Calculated properties

defect chalcopyrite zinc gallium sulfide (I-4) was studied in PBE, where its V/N equals 21.8 A^3/atom.

Within PBE, Y2PTe2S (P-3m1) is found to have a DOS within ~0.2 eV of E_F of 0.962 states/eV per atom.

Within PBE, Ba2LaNbO6 (C2/m) (remark: doubtful) is found to have a hole eff. mass (directional harmonic avg.) of 1.950 m_e.

AuHgPb8 (C222) (ε_biax = +1.5% in the (010) plane) was studied in vdW-DF-cx (remark: doubtful: it includes the strain energy of another functional's geometry), where its strain energy equals 9.764 meV per atom.